Calculated properties

Within r2SCAN meta-GGA, PuY2CaN4 (space group #10) is found to have a formation enthalpy of -1.7 eV atom⁻¹.

Within r2SCAN meta-GGA, Rh2Sc4Y (space group #11) is found to have a formation enthalpy of -0.5 eV atom⁻¹.

Within r2SCAN meta-GGA, K2La2IrO7 (space group R-3c) is found to have a formation enthalpy of -2.3 eV atom⁻¹.

In2Ag3Mg3 (space group #59) was studied in r2SCAN meta-GGA, where its formation enthalpy equals -0.1 eV atom⁻¹.

Within r2SCAN+rVV10, C16H28N2O16S2 (space group P-1) is found to have a formation enthalpy of -0.7 eV atom⁻¹.

Au5HfSc4 (space group #123) was studied in r2SCAN meta-GGA, where its formation enthalpy equals -0.8 eV atom⁻¹.

Within r2SCAN+rVV10, ThCe3K4Se8 (space group #166) is found to have a formation enthalpy of -2.0 eV atom⁻¹.

LaRhSi3 (space group I4mm) was studied in r2SCAN meta-GGA, where its formation enthalpy equals -0.9 eV atom⁻¹.

Ca3TlI8 (space group #166) was studied in r2SCAN+rVV10, where its formation enthalpy equals -1.5 eV atom⁻¹.

CuPt2Ba2 (space group #71) was studied in r2SCAN meta-GGA, where its formation enthalpy equals -0.6 eV atom⁻¹.

NiSrSb (space group #12) was studied in r2SCAN+rVV10, where its formation enthalpy equals -0.7 eV atom⁻¹.

TiPtPbO6 (space group #163) was studied in r2SCAN meta-GGA, where its formation enthalpy equals -1.6 eV atom⁻¹.

Within r2SCAN+rVV10, PaRbS3 (space group #221) is found to have a formation enthalpy of -1.8 eV atom⁻¹.

Within r2SCAN meta-GGA, Y2PdSn3 (space group Cm) is found to have a formation enthalpy of -0.7 eV atom⁻¹.

Within r2SCAN meta-GGA, In2Au4La (space group #139) is found to have a formation enthalpy of -0.6 eV atom⁻¹.

AlMn4Ti5 (space group #123) was studied in r2SCAN meta-GGA, where its formation enthalpy equals -0.2 eV atom⁻¹.

AlIrMnCr (space group #216) was studied in r2SCAN meta-GGA, where its formation enthalpy equals -0.6 eV atom⁻¹.

AlAg2Cl6 (space group #15) was studied in r2SCAN+rVV10, where its formation enthalpy equals -1.2 eV atom⁻¹.

Within r2SCAN meta-GGA, Al16Fe3La4 (space group #123) is found to have a formation enthalpy of -0.3 eV atom⁻¹.

Within r2SCAN meta-GGA, InMg2La8 (space group #12) is found to have a formation enthalpy of -0.2 eV atom⁻¹.

IrSe2 (space group C2/m) was studied in r2SCAN meta-GGA, where its formation enthalpy equals -0.4 eV atom⁻¹.

Within r2SCAN+rVV10, C14H20ClN (space group #4) is found to have a formation enthalpy of -0.1 eV atom⁻¹.

K8OI3Cl3 (space group #166) was studied in r2SCAN+rVV10, where its formation enthalpy equals -1.8 eV atom⁻¹.

VTaLi4O6 (space group #5) was studied in r2SCAN+U, where its formation enthalpy equals -2.7 eV atom⁻¹.